{"formula": "adsorbate-free W(110) against model SiOCH (methylated a-SiO2, 2.8 Si-bound CH3 and 1.4 OH per square nanometre)", "case": "initial uptake of tetrakis(dimethylamido)hafnium after the inhibitor butanal (100 Pa; a layer with a one-molecule gap in each cell wherever it stays), 10 Pa precursor partial pressure", "xc": "transition-state theory on rev-vdW-DF2//r²SCAN+rVV10 (no better than guessing on published processes)", "remark": "this method missed its lab check on sticking probabilities; first steps on ideal surfaces, not a film's selectivity; one patch of a glass that a learned potential made; the slab may have a lower form; this approach missed its lab check on selectivity; uptake on SiOCH may be too high; uptake on W(110) may be too high", "log10 of the uptake rate on W(110) over that on SiOCH (150 °C)": -7.2, "log10 of the uptake rate on W(110) over that on SiOCH (250 °C)": -7.9, "log10 of the uptake rate on W(110) over that on SiOCH (350 °C)": -8.3}